DFT results

cubic IrNi4Zr (space group F-43m, #216)
functional: r2SCAN with spin–orbit coupling
spin-only magnetisation: 0.26 T